Simulation summary

With r²SCAN, we obtain for the neutral v_Rb defect in Rb₂KCu₃As₂ in R3̄m, no. 166 (32-atom cell, μ_i = μ_i(pure element)) an energy of formation of 1.4 eV.
With r²SCAN, we obtain for a (010) slab of GaAlAsSb in Pmm2, no. 25 (10.5-Å-thick slab) a surface formation energy of 0.7 J m-2.